DFT results

Calculations on the (N_{P}–Hᵢ) defect complex in ZB indium phosphide (charge 0, spin 1/2, about C3v symmetry, nucleus: P with 4 In at 2.55 to 2.56 Å, 6.34 Å from the atom with the most spin, mean of 3 alike) with PBEsol on HSE06 geometries (remark: the isotropic part lacks core polarization; in a test radical the isotropic part was over 25% off the all-electron value) yield an A_iso(³¹P) of 58.2 MHz and an anisotropic part of the ³¹P hyperfine tensor, (A∥ − a_iso)/2 of 5.23 MHz.
Calculations on the P_{Ga} defect in zinc blende gallium phosphide (charge -1, spin 1/2, about C3v symmetry, nucleus: P with 3 P at 2.29 to 2.30 Å, part of the defect and with the most spin) with HSE06 (remark: the isotropic part lacks core polarization) yield an A_iso(³¹P) of 1996 MHz and an anisotropic part of the ³¹P hyperfine tensor, (A∥ − a_iso)/2 of 100 MHz.